First-principles data

PdPt6B3 in P1 was studied in r2SCAN, where its width of the hyperbolic region equals 0.00 eV and its mean interband ε″ (800–2500 nm) equals 49.